Simulation summary

Task: estimate the TASK result for V_O near the interfaces of SiO2 on the two polar faces of 4H-SiC (1.7 Å into the amorphous SiO2 from interface 2, the C face, (000-1), of 4H-SiC against SiO2, at a site bonded to 2 Si) (remark: one site in one model; one charge is only metastable; the same calculation in HSE06 missed its lab check).
Answer: (-1/-2) charge transition level above the VBM of 4H-SiC 3.44 eV